Crystal, Case, Functional, Wiberg bond order between copper and the coordinated carboxyl oxygen, Wiberg bond order from Cu to the ligand's alcohol OH, Smallest WBI between Cu and a coordinated water molecule, max Wiberg BO for Cu–aqua bonds
[Cu(C6H5O7)(H2O)3]− in water, "octahedral, doublet, ligand bound by 1 alcohol OH and 2 carboxyl O, protonated at coordinated alcohol O; ligand, in any protonation state: citrate", ωB97M-V/SMD//B3LYP-D4 with no outer waters, 0.23, 0.06, 0.06, 0.15